DFT results

Crystal	Case	Method	Remark	Transition-state destabilization relative to the clean surface, both energies referenced to the gas (positive = less stable) [eV]
reaction Ru(cymene)(tmm)* → Ru(CH2C(CH)CH2)(cymene)* + H* on Ru(0001) precovered with 10.1 H per nm²	1.59 nm² cell, cymene: p-cymene, tmm: trimethylenemethane	rev-vdW-DF2	this method missed its lab check on clean surfaces' barriers; the search may have missed a lower arrangement of the layer; the clean surface's value is doubtful	0.21